Simulation summary

Formula & Space group & Method & Result \\
\hline
Ba2Mn2Sb2O & P6_3/mmc, No. 194 & PBE & density 5.59 g/cm³; ΔE vs. competing phases 40 meV/atom; cohesion energy 3.89 eV atom⁻¹ \\
Eu2GeS4 & P21 & r²SCAN+U, with Eu²⁺ and U = 5 eV & energy position of the first unoccupied 4f state from r²SCAN+U 10.7 eV; position of the highest occupied 4f level (r2SCAN+U) 0.5 eV \\